Computed values

When AgCuS₄SiZn(011) [Pc] is calculated with r2SCAN meta-GGA, the surface energy per unit area is 0.36 J m-2. When B₂N₂NiPdSr₂ [P4̄m2] is calculated with DFT (PBEsol), the ΔE_f is -0.86 eV/atom. We ran r2SCAN meta-GGA on Ta2NbO7F [Cmmm] and found that its mean atomic volume is 14.2 Å^3/atom. We ran r2SCAN meta-GGA on Al₃As₃MgTe [Pmc2₁] and found that its mean atomic volume is 25.2 Å^3/atom. When Al₂Pd₂Zn [P4/mbm] is calculated with r2SCAN meta-GGA, the magnetic moment is 0.00 Bohr magnetons per atom. We ran r²SCAN+rVV10 on Si5C5H2 [Cmc21] and found that its calculated band-gap energy is 2.00 eV. When neutral V_O in BaNiO₃ (barium nickelate) [P6₃/mmc] (in the oxygen-rich limit) is calculated with r2SCAN meta-GGA, the energy of formation is 0.47 eV. We ran r2SCAN meta-GGA on the (100) surface of LuNiGe [Pnma] (no spin) and found that its work function is 2.68 eV. We ran r2SCAN meta-GGA on the (0001) surface of TiV2Au2C2 [R-3m] and found that its work function is 4.21 eV. We ran r2SCAN meta-GGA on Ni₃U [P4̄m2] and found that its volumetric mass density is 12.52 g/cm³, its signed distance to the hull of all other phases (positive above) is 38 meV atom⁻¹, its cohesion energy is 5.07 eV/atom and its total DOS at the Fermi energy is 1.01 per eV per atom. When C₅N₁₀RbY₃ [P2₁/m] is calculated with a learned potential, on slabs that it relaxed and DFT didn't, the average surface energy of the equilibrium crystal shape from slabs relaxed with a machine-learned potential rather than DFT is 0.46 J m-2, the area fraction of the dominant facet family in the Wulff shape (MLIP-relaxed slabs, no DFT relaxation) is 57 %, the flatness of the equilibrium crystal shape from slabs relaxed with a machine-learning potential rather than DFT is 2.5, the elongation of the Wulff construction from slabs optimized with a machine learning interatomic potential but not with DFT is 1.72 and the Wulff particle sphericity Ψ (surface slabs relaxed by a machine-learning force field, not DFT) is 0.70. When H₂MgS₈Sc₄ [Imm2] is calculated with r2SCAN meta-GGA, the volumetric mass density is 2.51 g/cm³, the signed distance to the hull of all other phases (positive above) is 40 meV atom⁻¹ and the cohesion energy is 4.75 eV/atom. We ran r2SCAN meta-GGA on Sr2ScInO4F2 [P21/c] and found that its ΔE_f is -3.22 eV/atom. We ran r2SCAN meta-GGA on AlCo₄Ni₄Pt(111) [Cmmm] and found that its surface energy per unit area is 2.35 J m-2. When CaO₉V₄ [P4/n] is calculated with HSE06 hybrid DFT, the calculated band-gap energy is 4.03 eV. We ran r2SCAN meta-GGA on a neutral Bi vacancy in BiFeBr4 [P4/nnc] and found that its change in total supercell magnetisation on introducing a vacancy is 0.00 μB.